Computed values

Task: estimate the r²SCAN result for TiGaSi (Cmcm).
Answer: wavenumber of the lowest-lying optical phonon at the Brillouin zone centre (negative if imaginary) 107.6 cm^-1

In the lab, BAs (zincblende, F-43m) at ambient pressure shows a thermal conductivity of 11.4 W/(cm K) and a thermal conductivity of 1180 W/(m K) (single crystal, 298 K, isotopically pure 11B, highest of many spots, time-domain thermoreflectance).
Q: What does GGA-PBEsol give for wurtzite BAs (P63mc) (at 16 GPa)?
A: The wavenumber of the lowest-lying optical phonon at the Brillouin zone centre (negative if imaginary) is 124.6 cm^-1, the ε∞ (isotropic average) is 9.445, the isotropic average of the lattice thermal conductivity tensor at 300 K is 989.9 W/mK, the in-plane (⊥ c) lattice thermal conductivity at 300 K is 1047 W/mK, the κph ∥ c at 300 K is 874.7 W/mK and the average lattice thermal conductivity of the isotopically pure crystal at 300 K is 1104 W/mK.

Task: estimate the HSE result for tetragonal Al₂AsSb (P4̄m2, no. 115) ((001) plane strained biaxially by +1.2%).
Answer: wavenumber of the lowest-lying optical phonon at the Brillouin zone centre (negative if imaginary) 87.35 cm^-1

Task: estimate the r²SCAN result for tetragonal GeSn₄SeTe₄ (I4mm, no. 107) (remark: doubtful: the cells may differ in a second way, such as a distortion that only some of them made, so their differences needn't come from the stated change).
Answer: wavenumber of the lowest-lying optical phonon at the Brillouin zone centre (negative if imaginary) -91.33 cm^-1

Task: estimate the PBEsol+D3(BJ) result for rhombohedral LuFClI (R3m, no. 160).
Answer: wavenumber of the lowest-lying optical phonon at the Brillouin zone centre (negative if imaginary) 87.25 cm^-1

Task: estimate the GGA-PBEsol result for monoclinic BaRu₂S₄O₂ (C2, no. 5) (using the CaRu₂S₄O₂ cell parameters).
Answer: wavenumber of the lowest-lying optical phonon at the Brillouin zone centre (negative if imaginary) 27.22 cm^-1

Q: What does r²SCAN give for rhombohedral K₅H₄F (R3̄m, no. 166) ([0001], [112̄0] shear strain component = +2.4%)?
A: The wavenumber of the lowest-lying optical phonon at the Brillouin zone centre (negative if imaginary) is 49.94 cm^-1.

Task: estimate the GGA-PBEsol result for cubic TaMnCoAl (F4̄3m, no. 216) (under 3 GPa).
Answer: wavenumber of the lowest-lying optical phonon at the Brillouin zone centre (negative if imaginary) 210.1 cm^-1, isotropic average of the lattice thermal conductivity tensor at 300 K 24.14 W/mK and average lattice thermal conductivity of the isotopically pure crystal at 300 K 24.14 W/mK